B2 Ru1 Y1 [Pnma, No. 62], r2SCAN-relaxed structure, b < a < c by HSE06 + Boltzmann transport with a constant mean free path (remark: not checked against measurements) => orbital magnetoresistance with the field perpendicular to the current (three-axis average, field × mean free path = 100 T nm) 1.9 %, orbital magnetoresistance with the field perpendicular to the current (three-axis average, field × mean free path = 1000 T nm) 59 %, three-axis-averaged longitudinal orbital magnetoresistance at Bλ = 100 T·nm 0.81 %, three-axis-averaged longitudinal orbital magnetoresistance at Bλ = 1000 T·nm 16 %
oxygen vacancy (V_O) in the vicinity of the Al2O3/Al0.25Ga0.75N(0001) interface, Ga-face (0001) Al0.25Ga0.75N against a-Al2O3, interface 1, 1.1 Å into the amorphous side, local environment 2 Al + 1 Ga by HISS (remark: one site in one model; a lower structure may be missing; the same calculation in HSE06 missed its lab check) => +2/0 trap level above the Al0.25Ga0.75N valence band edge 3.19 eV
gas-phase reaction InHI2 → InHI + I by a collision-limit estimate on ωB97M(2)//PBE0-D3(BJ) (remark: not checked against measurements) => upper bound on log10(k∞/s⁻¹) at 200 °C -13.9, upper bound on log10(k∞/s⁻¹) at 300 °C -8.6, upper bound on log10(k∞/s⁻¹) at 400 °C -4.8
pre-reaction complex of the gas-phase protolysis MoO2I2 + N2H4 → MoO2(NH2NH)I + HI, singlet state by ωB97X-D3(BJ) => ΔS(298 K, 1 bar) relative to separated reactants -161.4 J/(mol K), sum of Hirshfeld atomic charges Σq over the fragment from reactant 1 -0.24 e
gas-phase dissociative electron attachment e⁻ + EtNH2 → CH2NH2⁻ + CH3, parent molecule: ethylamine by ωB97M-V//ωB97X-D3(BJ) (remark: not checked against measurements) => thermochemical threshold at 0 K 4.02 eV
the first transition state in the aqueous cleavage of the Si-Ge bond of SiH(GeH3)2-GeH3 (a cluster model of SiGe) by OH⁻, 3 further explicit waters, etchant at 1 mol/L, associative path; at this point: Si-O forms by ωB97M-V/SMD//B3LYP-D4 => WBI(Si–Ge_leaving) 0.97, IAO atomic charge at the Si centre 0.26 e, leaving-germanium IAO charge 0.23 e, Wiberg bond order (WBO) of the forming silicon–oxygen bond 0.18
bare TiN(100), MoCl5 adsorbed on a full inhibitor layer of 1,3-dimethylimidazol-2-ylidene (bound by IMe → C5H7N2* + ½ H2; 3.4 per nm²), less one molecule per cell,, 1.78 nm² cell, gas at 10 Pa by transition-state theory on r²SCAN+rVV10 (remark: not checked against measurements; its electronic state is in doubt; with estimated vibrations) => common logarithm of the fraction of sites occupied by the intact molecule at equilibrium at 400 °C, disregarding reactions 0.0
low-density a-InGaZnO4 (ρ = 5.24 g/cm³), O atom (neighbours Ga at 1.83 Å (which has 4 O), Zn at 2.02 Å (4 O), In at 2.08 Å (5 O); 2.63 Å from the defect) at interstitial H (charge -1; as H on metal; nearest metals Ga at 1.5 Å, Ga at 2.8 Å, Zn at 3.0 Å, Ga at 3.1 Å and Zn at 3.7 Å) by r²SCAN ΔSCF (remark: not checked against measurements; a learned potential made the glass; usually not the lowest form at this charge; without the cell's charged background, about 0.2 eV higher per unit of positive charge) => core-electron binding energy shift ΔCEBE of O 1s from the O mean in the defect-free film -0.41 eV
the reaction cyclo[C(CH2CH2)CH(O)CHCHCHCH]* + O* → cyclo[C(CHCH2)CH(O)CHCHCHCH]* + OH* on Ru(10-15) by RPBE//rev-vdW-DF2 (remark: not checked against measurements) => energy of reaction with all species adsorbed separately -0.38 eV
amorphous In-Ga-Zn oxide (In:Ga:Zn = 4:2:3), O atom (bonded to 4 In; 3.14 Å from the defect) at an O vacancy (charge 0; the missing O was bonded to 1 In, 1 Ga and 1 Zn; nearest metals In at 1.4 Å, Zn at 1.9 Å, Zn at 2.7 Å, Ga at 3.1 Å and In at 3.4 Å) by r2SCAN meta-GGA (remark: such values missed their lab check; a learned potential made the glass) => ¹⁷O C_Q 1.62 MHz, electric field gradient asymmetry parameter 0.33
fcc Cu(111) / 4 atomic planes of hcp Ti(0001) / hcp Ru(0001) junction, stack listed bottom to top, 19:13:16 surface unit cells, maximum strain 2.4%, twist between close-packed rows of successive crystals 10° then 14° by DFT (PBEsol) (remark: the same calculation in r2SCAN missed its lab check; an idealized interface) => work of adhesion (between the lower Cu and the Ti) 3.61 J/m², work of adhesion Wad at the Ti/upper Ru interface 5.33 J/m2
o-HfO2 [Pca21, No. 29], potassium interstitial migration, path: the lowest for long-range travel along one line, charge +1 by r2SCAN meta-GGA (remark: a rival form or path lies close; not checked against measurements) => migration barrier at a hydrostatic volumetric strain of -1.5% 1.712 eV, migration barrier at a hydrostatic volumetric strain of +1.5% 1.617 eV, migration barrier Em (ε_biaxial = -2%, (001) plane) 1.549 eV, migration barrier Em (ε_biaxial = +2%, (001) plane) 1.840 eV, migration barrier Em, uniaxially stressed along [100] to -1% strain 1.616 eV, migration barrier Em, uniaxially stressed along [100] to +1% strain 1.715 eV